{"formula": "amorphous InGaZnO4 (cooled at 270 K/ps)", "xc": "DFT-r2SCAN", "remark": "a learned potential made the glass", "fraction of gallium atoms in 4-fold coordination [%]": 71, "fraction of gallium atoms in 5-fold coordination [%]": 27, "fraction of gallium atoms in 6-fold coordination [%]": 2}
{"formula": "amorphous In-Ga-Mg oxide (In:Ga:Mg = 1:1:1)", "xc": "DFT-r2SCAN", "remark": "a learned potential made the glass; not checked against measurements", "fraction of gallium atoms in 4-fold coordination [%]": 72, "fraction of gallium atoms in 5-fold coordination [%]": 23, "fraction of gallium atoms in 6-fold coordination [%]": 5}